Simulation summary

r²SCAN+rVV10 gives Ca5Sb2As (space group Pnma, No. 62) a first-neighbor distance r(Ca–As) of 2.92 angstrom and a first-neighbor distance r(Ca–Sb) of 3.20 angstrom.
r²SCAN+rVV10 gives Cs6I2Br3 (space group C2/m) a first-neighbor distance r(Cs–Br) of 3.62 angstrom and a first-neighbor distance r(Cs–I) of 3.81 angstrom.
r²SCAN+rVV10 gives Sr5BiAs2 (space group I4/mcm, No. 140) a first-neighbor distance r(Sr–As) of 3.04 angstrom and a first-neighbor distance r(Sr–Bi) of 3.67 angstrom.
r2SCAN meta-GGA predicts that Cs2AgF6 (space group I4/mmm, No. 139) has a first-neighbor distance r(Ag–F) of 1.93 angstrom and a first-neighbor distance r(Cs–F) of 3.14 angstrom.
r2SCAN meta-GGA gives CeP (space group Cmmm, No. 65) a first-neighbor distance r(Ce–P) of 3.00 angstrom.
r²SCAN+U predicts that CaY3Ti4O12 (space group P1, No. 1) has a first-neighbor distance r(Ti–O) of 1.92 angstrom, a first-neighbor distance r(Y–O) of 2.23 angstrom and a first-neighbor distance r(Ca–O) of 2.29 angstrom.
r2SCAN meta-GGA gives CsCr4VSe8 (space group P-1, No. 2) a first-neighbor distance r(Cr–Se) of 2.49 angstrom, a first-neighbor distance r(V–Se) of 2.54 angstrom and a first-neighbor distance r(Cs–Se) of 3.60 angstrom.
r2SCAN meta-GGA gives CsK2Np2O7 (space group P21/m, No. 11) a first-neighbor distance r(Np–O) of 1.89 angstrom, a first-neighbor distance r(K–O) of 2.63 angstrom and a first-neighbor distance r(Cs–O) of 3.08 angstrom.
r2SCAN meta-GGA predicts that ZrFeRuSn (space group F-43m, No. 216) has a first-neighbor distance r(Zr–Fe) of 2.78 angstrom.
r2SCAN meta-GGA predicts that Sr2CuSi (space group Amm2) has a first-neighbor distance r(Cu–Si) of 2.36 angstrom, a first-neighbor distance r(Sr–Cu) of 3.11 angstrom and a first-neighbor distance r(Sr–Si) of 3.15 angstrom.
r2SCAN meta-GGA predicts that Zr2CuSi (space group P21/m, No. 11) has a first-neighbor distance r(Cu–Si) of 2.37 angstrom and a first-neighbor distance r(Zr–Cu) of 2.74 angstrom.
r²SCAN+U gives Ti2TaO6 (space group P42nm, No. 102) a first-neighbor distance r(Ti–O) of 1.93 angstrom and a first-neighbor distance r(Ta–O) of 1.96 angstrom.